According to PBEsol, Sn substituting for Sb (site 2 of 3) in a sheet of BiSb₃S₃Te₃ (1 in 6) (remark: doubtful) has a net spin moment of the cell of 0.318 μB and a largest spin moment on one atom of 0.042 μB. According to LDA, Ge substituting for P in Na3As-type trilithium phosphide (under +2% of biaxial strain in the (0001) plane, 12.5% Ge) (remark: doubtful) has a net spin moment of the cell of 0.067 μB and a largest spin moment on one atom of 0.008 μB. According to LDA, In substituting for Si in GeSi₂N₄ in I-42d, No. 122 (12.5% In) has a net spin moment of the cell of 0.994 μB and a largest spin moment on one atom of 0.064 μB. According to PBEsol, Ir substituting for Os (site 2 of 2) in osmium monosilicide (OsSi) in R3, No. 146 (under +1% of biaxial strain in the (111) plane, 12.5% Ir) (remark: doubtful: the moment doesn't fit the electron count, so bands are partly filled on this k-mesh) has a net spin moment of the cell of 0.884 μB and a largest spin moment on one atom of 0.144 μB. According to r2SCAN+rVV10, Cd substituting for Au in lithium hexafluoroaurate (LiAuF₆) in R-3, No. 148 (1 in 4) has a net spin moment of the cell of 3 μB and a largest spin moment on one atom of 0.404 μB. At the r2SCAN+D4 level, N substituting for O in corundum-type In2O3 in R-3c (16.7% N) shows a net spin moment of the cell of 1 μB and a largest spin moment on one atom of 0.578 μB. At the LDA (VWN) level, Fe substituting for Mn in manganese monosulfide (MnS) in R-3m, No. 166 (1 in 14) shows a net spin moment of the cell of 1 μB and a largest spin moment on one atom of 4.074 μB. At the WC level, a neutral Al vacancy (next to 3 C and 2 O) in Al2CO in P-6m2 (32-atom cell) shows a net spin moment of the cell of 1 μB and a largest spin moment on one atom of 0.215 μB. According to PBE, Si substituting for P in Al2NP in P3m1 (11.1% Si) (remark: doubtful) has a net spin moment of the cell of 0.270 μB and a largest spin moment on one atom of 0.040 μB. At the PBE+D3(BJ) level, Cl substituting for Se (next to 6 Sb) in BiSb₃Se₃Te₃ in Cm, No. 8 (1 in 9) (remark: doubtful) shows a net spin moment of the cell of 0.120 μB and a largest spin moment on one atom of 0.008 μB. At the PW91 level, a neutral Cu vacancy in KCuO in I4/mmm (36-atom cell) shows a net spin moment of the cell of 0.966 μB and a largest spin moment on one atom of 0.178 μB. According to PBE+D3, As substituting for Se (site 1 of 3) in InGa₃Se₃S in P3m1, No. 156 (1 in 12) (remark: doubtful: the moment doesn't fit the electron count, so bands are partly filled on this k-mesh) has a net spin moment of the cell of 0.544 μB and a largest spin moment on one atom of 0.090 μB.